Simulation summary

Sr4Zn3HgO8 in No. 166
functional: SG4
energy of mixing from SrZnO2 and SrHgO2 in the R-3m structure: 6.454 meV/atom